First-principles data

formula, space group, theory, remark, K/G, P-wave velocity VP [km s⁻¹], shear wave velocity [km s⁻¹], Debye sound velocity vD [km s⁻¹], ΘD [K], "κL,min [W/m·K]"
trigonal Ni2ZnGa2, P-3m1, r2SCAN, "metallic, and in good metals electrons carry most of the heat", 2.12, 5.37, 2.89, 3.23, 403, 1.1
C6H8Cl2N2O2Zn, Pc, r²SCAN+rVV10, -, 2.32, 3.73, 1.95, 2.18, 289, 0.84
monoclinic Sr2YTaO6, P21/c, r2SCAN, -, 1.88, 6.34, 3.54, 3.94, 485, 1.3
rhombohedral Zn2GaAl4, R-3m, r2SCAN, "metallic, and in good metals electrons carry most of the heat", 3.09, 5.14, 2.44, 2.75, 327, 0.89
tetragonal VMoFe2, P4/mmm, r2SCAN, "metallic, and in good metals electrons carry most of the heat", 1.98, 5.88, 3.23, 3.60, 453, 1.2
orthorhombic Sc2AgGa3, Pmm2, r2SCAN, "metallic, and in good metals electrons carry most of the heat", 1.64, 5.16, 2.99, 3.32, 377, 0.90
tetragonal TiFeNi6, P4/mmm, r2SCAN, "metallic, and in good metals electrons carry most of the heat", 2.04, 6.43, 3.50, 3.90, 520, 1.5
orthorhombic NaH2PO4·H2O, Pna21, r2SCAN, -, 2.07, 5.24, 2.84, 3.17, 440, 1.3
hexagonal SrNiAs, P63/mmc, r2SCAN, "metallic, and in good metals electrons carry most of the heat", 1.89, 4.73, 2.64, 2.94, 314, 0.72
monoclinic La4PtPS2, P2/m, r²SCAN+rVV10, "metallic, and in good metals electrons carry most of the heat", 2.51, 4.27, 2.18, 2.44, 243, 0.54
monoclinic Ba2AuZnN, P21/m, r²SCAN+rVV10, "metallic, and in good metals electrons carry most of the heat", 2.56, 2.42, 1.23, 1.37, 138, 0.31
tetragonal CrPd5As, P4/mmm, r2SCAN, "metallic, and in good metals electrons carry most of the heat", 2.73, 4.87, 2.42, 2.71, 323, 0.87
tetragonal Y2ZnBi4, P-4m2, r²SCAN+rVV10, "metallic, and in good metals electrons carry most of the heat", 2.01, 3.32, 1.81, 2.02, 198, 0.42
LiFe(SeO3)2, I-42d, r²SCAN+U, -, 1.83, 4.62, 2.60, 2.89, 354, 0.93
Pd4Ga3, R-3, r2SCAN, "metallic, and in good metals electrons carry most of the heat", 5.79, 4.26, 1.60, 1.81, 219, 0.69
orthorhombic Sr2CuNiN2, Pmmm, r2SCAN, "metallic, and in good metals electrons carry most of the heat", 2.05, 5.49, 2.98, 3.33, 386, 0.97